Computed values

an isolated Ni adatom on Zr(0001) was studied in transition-state theory on r2SCAN+rVV10 with PBEsol's prefactor (remark: this method missed its lab check on barriers; the adatom is metastable, as it's lower once it enters or rearranges the surface; the slab's magnetism may be an artefact), where its hop frequency per pathway in the easiest direction at 25 °C equals 1.1e+09 s⁻¹, its hop frequency per pathway in the easiest direction at 100 °C equals 5.6e+09 s⁻¹, its hop frequency per pathway in the easiest direction at 250 °C equals 3.6e+10 s⁻¹ and its hop frequency per pathway in the easiest direction at 400 °C equals 1e+11 s⁻¹.

Within harmonic transition-state theory on rev-vdW-DF2, the reaction CH3OH* → CH2OH* + H* on Ir(111) precovered with 2.9 PF3 per nm² (1.03 nm² cell) (remark: this method missed its lab check on clean surfaces' barriers; any barrier to entering the layer is left out) is found to have a log10(sr) at 300 °C, with sr the reactive sticking coefficient without blocking by the layer of -2.8.

Within r2SCAN+rVV10, the band of the W-C stretch of C bonded to O and W (2 modes per cell) at the reacting site before the step W(CO)5* → W(CO)4* + CO* (earlier: W(CO)6 dissociates at its bond to CO) on bare ruthenium (0001) substrate (simulation cell of 1.0 nm²) (remark: such values missed their lab check in r2SCAN+rVV10) is found to have a harmonic wavenumber of the lowest mode in the band of 389 1/cm and a max. harmonic freq. in the band of 411 1/cm.

Within HSE06-D3(BJ)//r2SCAN+rVV10, the reaction OH* + HCOOH → O2CH* + H2O (surface group's replacement) on amorphous InGaZnO4 with 6.9 OH per nm² (1.16 nm² cell) (remark: not checked against measurements; a more strongly bound state lies off this path; one patch of a glass that a learned potential made; the gas binds more strongly elsewhere, from where a barrier would be higher) is found to have a binding energy of the reactant to the surface (negative if bound) of -0.97 eV.

An O atom (bonded to 1 In and 3 Zn; 3.23 Å from the defect) at an O vacancy (charge 0; the missing O was bonded to 1 In and 3 Zn; nearest metals Zn at 1.5 Å, Zn at 1.7 Å, Zn at 1.8 Å, In at 2.8 Å and In at 2.9 Å) in amorphous In-Zn oxide (In:Zn = 1:2) was studied in r2SCAN (remark: not checked against measurements; a learned potential made the glass; with the core hole its sign may differ), where its initial-state contribution to the O 1s binding energy shift from the average over O atoms in the defect-free film equals -0.15 eV and its O 1s binding energy shift in the initial-state approximation, relative to the same atom without the defect equals -0.10 eV.

Within r2SCAN, an O atom (bonded to 1 In, 1 Ga and 1 Zn; 2.98 Å from the defect) at interstitial H (charge -1; as H on metal; nearest metals Zn at 1.7 Å, In at 2.0 Å, In at 2.8 Å, Zn at 3.1 Å and Ga at 3.4 Å) in amorphous In-Ga-Zn oxide (In:Ga:Zn = 1:1:2) (remark: such values missed their lab check; a learned potential made the glass; usually not the lowest form at this charge) is found to have a ¹⁷O C_Q of 5.44 MHz and an electric field gradient asymmetry parameter of 0.72.

Within HSE06 on r2SCAN geometries, F-43m InAs containing 5.6×10²⁰ cm⁻³ of Y_In defects (3.12% of In sites) (non-SOC calculation, ordered array of charge-neutral dopants, undoped r2SCAN+rVV10 cell parameters) (remark: not checked against measurements) is found to have a CB group velocity divided by that of the pristine host, corrected for supercell folding and taken at the level one electron per impurity atom would reach of 0.96, an unfolded CB spectral weight at EF assuming 1 e⁻ per dopant of 90 %, a fraction of conduction-band weight on yttrium at the level one electron per dopant would fill to of 1.5 % and a wavefunction weight of the undoped conduction band on the replaced atom, at the nominal Fermi level for one electron per impurity atom of 1.9 %.

Within HSE06 + one-dimensional multiphonon theory, substitutional Ni on the Zr site in monoclinic zirconia (space group #14) (μ_tot(q = 0) = 2 μB, μ_tot(q = -1) = 1 μB) (remark: the same atoms are lower as another defect; the host also self-traps holes; from an extrapolated curve; near or past the s-wave limit, so it only shows fast capture; such values missed their lab check badly, and real capture can be far faster) is found to have a direct MPE hole capture cross section at room temperature (initial charge -1) of 2.6e-13 cm², a direct MPE hole capture cross section at 150 K (initial charge -1) of 5.7e-13 cm², a direct MPE hole capture cross section at 450 K (initial charge -1) of 1.6e-13 cm², a direct multiphonon rate coefficient for hole capture at room temperature into the defect with initial charge q = -1 of 1.7e-06 cm³/s and an activation energy of the hole capture cross section near 300 K for charge state -1 of -0.03 eV.

subsurface interstitial F under the Si/Ti-terminated Ti5Si3(0001) surface (the most weakly bound atom of an adsorbed layer of 10.4 F atoms/nm² (5 per cell), with the others left on the surface, most stable site up to 2.15 Å deep) was studied in rev-vdW-DF2, where its F z-coordinate relative to the top atoms of the clean slab (positive towards vacuum) equals -1.57 Å, its distance between F and the closest Ti atom equals 2.14 Å, its shortest distance from the F atom to another F atom equals 2.55 Å, its r(F···F) to the closest other F in the layer equals 2.55 Å and its net charge on fluorine (Bader partitioning) equals -0.85 e.

Within ωB97M-V/C-PCM//B3LYP-D4, S(O)2(OH)(OOH) + SiF(OH)2(CH2SiH3) → H2SO4 + SiF(OH)2(OCH2SiH3) (in water) (solutes in molecular (undissociated) form, 1 M in pure water, implicit solvation only) (remark: checked against only a few measurements) is found to have a ΔG_rxn at 25 °C of -321.9 kJ/mol.

Within r2SCAN+rVV10, Au(111) + 1.1 Cl/nm² (adsorbed on the bare surface) (cell area 0.87 nm²) is found to have an average net Bader charge of Cl adatoms in fcc hollows, each bound to 3 Au of -0.43 e and a mean bond length d_Cl–Au of an fcc-site Cl adatom bonded to 3 Au of 2.633 Å.

Within r2SCAN, vacancy-mediated migration of Si in dimolybdenum carbide (Mo2C) (space group #60) (on the Mo site, paired with a V_Mo, axes a < c < b) is found to have a q_Bader(Si) at the transition state of 1.09 e, a μ(Si) at the transition state of 0 Bohr magnetons, a relaxation volume ΔV_rel at the transition state of -4.3 Å3, a closest Si-C contact in the saddle-point configuration of 2.00 Å and a closest Si-Mo contact in the saddle-point configuration of 2.41 Å.

surface decomposition of AlH(CH3)2Cl* to AlH(CH3)2* + Cl* on the Al termination of NiAl(100) was studied in harmonic transition-state theory on rev-vdW-DF2 (remark: this method missed its lab check on barriers), where its log10 of the reverse rate coefficient in s⁻¹ per surface site at 300 °C, for unit coverages of the reacting species equals 8.3.

The band of the Hf-Cl stretch of Cl bonded to Hf (the lower in wavenumber of 2 such; one mode per cell) at the reacting site after the step HfCl4 → HfCl3* + Cl* on clean InAs(110) (simulation cell of 1.6 nm²) was studied in r2SCAN+rVV10 (remark: not checked against measurements; noisy force constants; the product may have lower forms), where its infrared intensity per cell for polarization perpendicular to the surface equals 0.0 km/mol.

the reaction AlCpI* → Al(Cp)* + I* on Al-terminated D023-ZrAl3(110) was studied in optB88-vdW//rev-vdW-DF2 (remark: this method puts whole depositions too far uphill), where its ΔE of reaction with adsorbates at infinite separation equals -0.11 eV.

Hf on a lattice site in carbon (C) (space group #227) (charge +1, spin 1/2, about Cs symmetry, nucleus: C with 4 C at 1.51 to 1.55 Å, 2.19 Å from the atom with the most spin, mean of 2 alike) was studied in r2SCAN on HSE06 geometries (remark: in a test radical the isotropic part was over 25% off the all-electron value), where its ¹³C Fermi contact term a equals 6.84 MHz and its axial component b of the carbon-13 hyperfine tensor (A∥ = a + 2b) equals 2.41 MHz.

Within HSE06, a Si vacancy near the SiO2/4H-SiC(1-100) interface (4H-SiC side of interface 2, 0.2 Å deep, C_3O_1 site) (remark: one site in one model; this method missed its lab check) is found to have an isotropic C-13 hyperfine parameter of the atom with the largest spin population, charge -3 of 114.5 MHz.

Within HSE06, a C self-interstitial neighboring a C self-interstitial in 4H-silicon carbide (μ_tot(q = +1) = 1 μB, μ_tot(q = 0) = 0 μB) (remark: such values missed their lab check) is found to have a structural relaxation energy of the q = +1 state from the atomic positions of the q = 0 state of 0.45 eV, a Huang-Rhys parameter for charge state +1, from the relaxed geometry of charge state 0 of 5.7, a 1D effective phonon energy ħΩ, charge +1, +1/0 CCD of 72 meV, a structural relaxation energy of the q = 0 state from the atomic positions of the q = +1 state of 0.51 eV, a Huang-Rhys parameter for charge state 0, from the relaxed geometry of charge state +1 of 6.0 and a 1D effective phonon energy ħΩ, charge 0, +1/0 CCD of 80 meV.

Within PBEsol on HSE06 geometries, substitutional Ru on the Ge site in rutile germanium dioxide (charge +1, spin 3/2, about D2h symmetry, nucleus: Ru with 6 O at 1.91 to 1.94 Å, part of the defect and with the most spin) (remark: not a gapped ground state in this method) is found to have a spin density integrated over the atom's Voronoi cell of 1.810 electrons.

Within r2SCAN on HSE06 geometries, substitutional S on the O site neighboring substitutional Zr on the Si site in low quartz (silica) (charge -1, spin 1/2, about C1 symmetry, nucleus: O with 1 Si at 1.58 Å and 1 Zr at 1.99 Å, 1.99 Å from the atom with the most spin) is found to have an electric quadrupole interaction constant eQV_zz/h of O-17 of -2.28 MHz and a spin density integrated over the atom's Voronoi cell of 0.049 electrons.

the reaction Mo(N(CH3)2)4(g) + 2 CH3OH(g) → Mo(s) + 4 HN(CH3)2(g) + 2 HCHO(g) was studied in r2SCAN+rVV10//rev-vdW-DF2 (remark: this method missed its lab check, putting depositions too far uphill), where its reaction energy (electronic) equals 0.88 eV, its Gibbs free energy change at 200 °C for gaseous reactants and products each at 1 bar equals -1.45 eV, its Gibbs free energy change at 300 °C for gaseous reactants and products each at 1 bar equals -1.90 eV and its Gibbs free energy change at 400 °C for gaseous reactants and products each at 1 bar equals -2.34 eV.

Within PBEsol, CuAl2 (space group I4/mcm) (C16 structure, in tension along [100], other stresses relaxed) is found to have a σ_true (tension, ε = 1%) of 1.64 GPa, a σ_true (tension, ε = 2.5%) of 3.97 GPa, a σ_true (tension, ε = 5%) of 7.28 GPa, a σ_true (tension, ε = 7.5%) of 10.6 GPa, a σ_true (tension, ε = 10%) of 11.6 GPa and a σ_true (tension, ε = 11.2%) of 11.9 GPa.

Hf(N(CH3)2)2Cp(NH) adsorbed on Hf/N-terminated HfN(100) was studied in rev-vdW-DF2, where its d(Hf_ads–N_surf), shortest equals 2.36 Å, its shortest hafnium-hafnium bond from adsorbate to surface equals 3.26 Å, its d(N_ads–Hf_surf), shortest equals 2.08 Å, its longest Hf–N bond in the adsorbed species equals 2.45 Å, its C-N bond length of the adsorbed species equals 1.47 Å and its longest Hf–C bond in the adsorbed species equals 2.60 Å.

Substitutional Sn on the Al site in InAl3P4 (space group #215) (alloy with ordered site occupancies) was studied in HSE06, where its dNN(Sn–P) at q = +1 equals 2.50 Å and its off-centre displacement of the Sn atom at charge +1 equals 0.00 Å.

Within HISS, a near-interface Ga dangling bond with three As back-bonds at Al2O3/In0.5Ga0.5As(110) (0.8 Å into the In0.5Ga0.5As from interface 2, the lower (110) face of In0.5Ga0.5As against Al2O3, total charge +1, reaction: Ga-H + H in a bond of the channel → bare Ga + H2) (remark: one path at one site in one model; the bonds that change differ from those named; not checked against measurements) is found to have a forward activation energy of 1.17 eV, an Ea,rev of 1.35 eV and an energy of reaction (final minus initial state) of -0.18 eV.

Within harmonic transition-state theory on rev-vdW-DF2, the SiH3SiH2–H bond-breaking step Si2H6* → SiH3SiH2* + H* on Si-terminated Mo3Si(110) with 3.7 N(CH3)2 nm⁻² preadsorbed (A = 1.35 nm²) (remark: this method missed its lab check on clean surfaces' barriers; the layer rearranges into a higher form than its reference, and a lower one may exist; an adsorbate has partly split; the saddle has no imaginary mode on a rigid slab; the search may have missed a lower arrangement of the layer) is found to have a log10 of the reverse rate coefficient in s⁻¹ per surface site at 300 °C, for unit coverages of the reacting species of 8.9.

Se substituted for the threefold N of a dangling bond backed by two Ga and one Al, near the interface of Si3N4 with the polar faces of Al0.25Ga0.75N (at a depth of 1.1 Å in Al0.25Ga0.75N, measured from interface 2 between its N face (000-1) and Si3N4) was studied in HSE06 (remark: one site in one model), where its net spin magnetic moment in charge state 0 equals 0.00 Bohr magnetons, its distance from the Se atom to its nearest bonded neighbor, Ga, in the 0 charge state equals 2.349 Å and its IAO charge on the selenium atom (q = 0) equals -0.10 e.

The etch step *TiF + *O + HF(g) + HF(g) → *TiF-F + *O-H + HF(g), where F is shared with Ti (HF splitting its H-F bond over TiF and O, with a second HF as the proton's relay) on fluorinated anatase TiO2(101), with 5.2 terminal F and 5.2 bridging F per nm² (at a site with one Ti that starts bonded to O at 1.86, O at 1.93, O at 1.93, O at 1.96, O at 2.00 and F at 1.98 Å, 1.16 nm² cell) was studied in transition-state theory on HSE06-D3(BJ)//r2SCAN+rVV10 (remark: not checked against measurements; the products lie above the transition state), where its log₁₀ of the surface reaction rate constant k (s⁻¹) from the adsorbed state at 25 °C equals -8.1, its log₁₀ of the surface reaction rate constant k (s⁻¹) from the adsorbed state at 250 °C equals -0.3 and its log₁₀ of the surface reaction rate constant k (s⁻¹) from the adsorbed state at 600 °C equals 3.7.

Within LAK on r2SCAN geometries, a Ga atom (bonded to 4 O; 3.11 Å from the defect) at interstitial H (charge -1; as H on metal; nearest metals Ga at 1.6 Å, Ga at 1.7 Å, Ga at 2.8 Å, Ga at 3.0 Å and Ga at 3.1 Å) in amorphous ternary oxide containing gallium and zinc in a mole ratio of 5 to 1 (remark: such values missed their lab check; a learned potential made the glass; usually not the lowest form at this charge) is found to have a C_Q(⁷¹Ga) of 22.8 MHz.

Substitutional B on the Sb site in BiSbTe3 (space group #10) (alloy with ordered site occupancies) was studied in r2SCAN+rVV10 with HSE06 band edges (remark: a further charge may be stable; this method missed its lab check), where its only stable charge state equals 0.00 e.

unsaturated Si bond on an Si atom bonded to one Ge, one O and one Si near the interface of HfO2/SiO2 on Si0.5Ge0.5(001) with the in-plane lattice constant of Si (0.4 Å into the Si0.5Ge0.5 from interface 4, the lower (001) face of Si0.5Ge0.5 against SiO2, total charge -1, reaction: Si-H + H in a bond of the channel → bare Si + H2) was studied in HSE06 (remark: one path at one site in one model; the bonds that change differ from those named; this method missed its lab check), where its energy of the initial state relative to the neutral dangling bond alone, H2 in the gas and an electron at the conduction edge of Si0.5Ge0.5 equals -0.98 eV, its energy of the transition state relative to the neutral dangling bond alone, H2 in the gas and an electron at the conduction edge of Si0.5Ge0.5 equals 0.52 eV and its energy of the final state relative to the neutral dangling bond alone, H2 in the gas and an electron at the conduction edge of Si0.5Ge0.5 equals -0.10 eV.

An O atom (bonded to 1 In and 2 Ga; 2.46 Å from the defect) at an O vacancy holding one H (charge -1; as H on metal; the missing O was bonded to 1 In and 2 Ga; nearest metals In at 1.8 Å, Ga at 1.8 Å, Ga at 2.4 Å, Ga at 3.2 Å and Ga at 3.3 Å) in amorphous In-Ga-Zn oxide (In:Ga:Zn = 1:4:1) was studied in r2SCAN (remark: not checked against measurements; a learned potential made the glass; metals trap two of the electrons, and in HSE06 such forms are almost never as stable as charge +1; without the cell's charged background, about 0.2 eV higher per unit of positive charge; with the core hole its sign may differ), where its initial-state contribution to the O 1s binding energy shift from the average over O atoms in the defect-free film equals -1.05 eV and its O 1s binding energy shift in the initial-state approximation, relative to the same atom without the defect equals -0.23 eV.